Simulation summary

gas-phase dissociation Ti(C5Me5)H3⁺ (rearranged) → Ti(C5Me5)H2 + H⁺ | ωB97M-V//ωB97X-D3(BJ) (remark: not checked against measurements) | E_diss at 0 K 8.75 eV
gas-phase dissociation V(NMe2)⁺ → V + NMe2⁺ (rearranged) | ωB97M-V//ωB97X-D3(BJ) (remark: not checked against measurements; a ground state's spin is unsure) | E_diss at 0 K 2.46 eV
the gas-phase dissociation TiH(vinyl)3⁻ (rearranged) → Ti(vinyl)3 + H⁻ | ωB97M-V//ωB97X-D3(BJ) (remark: not checked against measurements) | E_diss at 0 K 2.79 eV
gas-phase dissociation NiH(iPr-amd)⁻ → Ni(iPr-amd) + H⁻, iPr-amd: N,N'-diisopropylacetamidinato | ωB97M-V//ωB97X-D3(BJ) (remark: not checked against measurements) | E_diss at 0 K 2.95 eV
gas-phase dissociation Sn(hmds)(OH)⁻ → Sn(hmds) + OH⁻, hmds: bis(trimethylsilyl)amido | ωB97M-V//ωB97X-D3(BJ) (remark: not checked against measurements) | E_diss at 0 K 3.19 eV
the gas-phase dissociation Zr(NH2)3(NMe2)⁺ → Zr(NH2)3 + NMe2⁺ (rearranged) | ωB97M-V//ωB97X-D3(BJ) (remark: not checked against measurements) | E_diss at 0 K 2.39 eV
gas-phase dissociation Ti(NEt2)4⁺ → Ti(NEt2)3 + NEt2⁺ (rearranged) | ωB97M-V//ωB97X-D3(BJ) (remark: not checked against measurements) | E_diss at 0 K 1.65 eV
the gas-phase dissociation MnCp(CO)(PF3)⁻ → MnCp(PF3)⁻ + CO | ωB97M-V//ωB97X-D3(BJ) (remark: not checked against measurements; spin-contaminated) | E_diss at 0 K 1.64 eV
gas-phase dissociation TeH(NEt2)⁺ → TeH + NEt2⁺ (rearranged) | ωB97M-V//ωB97X-D3(BJ) (remark: not checked against measurements; the ion is at best metastable) | E_diss at 0 K -0.64 eV
the gas-phase dissociation Nb(iPr)F4⁻ → Nb(iPr)F3⁻ (rearranged) + F | ωB97M-V//ωB97X-D3(BJ) (remark: not checked against measurements; a ground state's spin is unsure) | E_diss at 0 K 5.98 eV
gas-phase dissociation AsH(NEtMe)2⁻ → AsH(NEtMe) + NEtMe⁻ | ωB97M-V//ωB97X-D3(BJ) (remark: not checked against measurements; the ion is at best metastable) | E_diss at 0 K 1.14 eV
the gas-phase dissociation TaCl4(hfac)⁻ → TaCl4 + hfac⁻, hfac: hexafluoroacetylacetonato | ωB97M-V//ωB97X-D3(BJ) (remark: not checked against measurements) | E_diss at 0 K 3.48 eV
gas-phase dissociation CrO2(OiPr)2⁻ → CrO2(OiPr)⁻ + OiPr | ωB97M-V//ωB97X-D3(BJ) (remark: not checked against measurements; the double hybrid and the other functionals disagree) | E_diss at 0 K 3.04 eV
gas-phase dissociation Mn(EtCp)(OH)⁻ → Mn(EtCp) + OH⁻ | ωB97M-V//ωB97X-D3(BJ) (remark: not checked against measurements; spin-contaminated) | E_diss at 0 K 2.98 eV
the gas-phase dissociation LaCl2(NiPr2)⁺ → LaCl2⁺ + NiPr2 | ωB97M-V//ωB97X-D3(BJ) (remark: not checked against measurements) | E_diss at 0 K 2.45 eV
gas-phase dissociation GaMe3(thf)⁻ (in loosely held pieces) → GaMe2(thf) + CH3⁻, thf: tetrahydrofuran | ωB97M-V//ωB97X-D3(BJ) (remark: not checked against measurements; the ion is at best metastable; a dipole-bound anion wouldn't show in this basis) | E_diss at 0 K 2.78 eV